* Ni2GeSi [P21], +2.4% biaxial strain in the (001) plane: GGA-PBEsol volume per atom 12.1 Å3/atom